| crystal | system | functional | remark | quadrupole coupling C_Q of ¹⁷O [MHz] |
|---|---|---|---|---|
| amorphous InGaZnO4 of low density (5.24 g/cm³) | O atom (bonded to 3 In and 1 Zn; 2.78 Å from the defect) at an O vacancy holding one H (charge -1; as H on metal; the missing O was bonded to 2 In and 2 Zn; nearest metals Zn at 2.1 Å, In at 2.2 Å, In at 2.3 Å, Zn at 2.3 Å and Ga at 3.4 Å) | LAK on r2SCAN geometries | such values missed their lab check; a learned potential made the glass; it may ionize in a larger cell; metals trap two of the electrons, and in HSE06 such forms are almost never as stable as charge +1 | 2.26 |